Simulation summary

trigonal Hf<sub>2</sub>ZrSe<sub>4</sub>Te<sub>2</sub> (P-3m1), biaxially strained by +1.5% in the (0001) plane | LDA | density of states within about 0.2 eV of the Fermi level: 0.175 states/eV per atom
NiOBr (Pmmn), on the lattice of TiOBr | HSE | density of states within about 0.2 eV of the Fermi level: 0.290 states/eV per atom | spin polarisation near the Fermi level: 100 % | largest spin moment on one atom: 1.362 μB
rhombohedral ScNiCr<sub>2</sub>O<sub>6</sub> (R3), uniaxial [11-20] strain of -3.6% | WC | density of states within about 0.2 eV of the Fermi level: 0.479 states/eV per atom | spin polarisation near the Fermi level: 99.98 % | largest spin moment on one atom: 2.397 μB
triclinic PdInF<sub>6</sub> (P-1), uniaxial [100] strain of +2.4% | r²SCAN (remark: doubtful: the average over energy may be far from the value at the Fermi level itself, and can even change the other way) | density of states within about 0.2 eV of the Fermi level: 0.582 states/eV per atom
trigonal ReW<sub>2</sub>S<sub>2</sub>Se<sub>4</sub> (P3m1) | TPSS | density of states within about 0.2 eV of the Fermi level: 0.256 states/eV per atom
rock-salt InSb (Fm-3m) | WC | density of states within about 0.2 eV of the Fermi level: 0.641 states/eV per atom | mean Fermi velocity: 9.990 10⁵ m/s
hexagonal FeNiAs (P-62m) | GGA-PBEsol (remark: not the ground state) | density of states within about 0.2 eV of the Fermi level: 0.817 states/eV per atom | spin polarisation near the Fermi level: -60.89 % | largest spin moment on one atom: 1.532 μB | magnetocrystalline anisotropy (positive for an easy axis): -0.048 meV/atom | magnetocrystalline anisotropy per volume (positive for an easy axis): -0.647 MJ/m³ | orbital moment of the most magnetic element: 0.049 μB
rhombohedral Ca<sub>2</sub>SnBiO<sub>6</sub> (R3) | LDA (VWN) | density of states within about 0.2 eV of the Fermi level: 0.275 states/eV per atom